DFT results

DFT-HSE06 predicts that the Ca-F pair (Ca_{Zr}–F_{O}) in monoclinic ZrO2 (space group P21/c) (charge 0, spin 1/2, on the O site with 3 Zr at a mean 2.09 Å, about C1 symmetry, nucleus: Ca with 1 F at 2.23 Å and 6 O at 2.26 to 2.40 Å, part of the defect, 2.36 Å from the atom with the most spin) (remark: this charge is never the stable one; the isotropic part lacks core polarization) has a principal ⁴³Ca hyperfine value (smallest in size) of -8.09 MHz, a principal ⁴³Ca hyperfine value (middle in size) of -8.11 MHz and a principal ⁴³Ca hyperfine value (largest in size) of -15.5 MHz.
DFT-HSE06 gives the Ca-Ca pair (Ca_{Al}–Ca_{Al}) in wurtzite AlN (charge +1, spin 3/2, about C1 symmetry, nucleus: Ca with 5 N at 2.16 to 2.73 Å, part of the defect, 2.28 Å from the atom with the most spin) (remark: the ground state is unsure; the isotropic part lacks core polarization) a principal ⁴³Ca hyperfine value (smallest in size) of -3.68 MHz, a principal ⁴³Ca hyperfine value (middle in size) of -6.05 MHz and a principal ⁴³Ca hyperfine value (largest in size) of -12.7 MHz.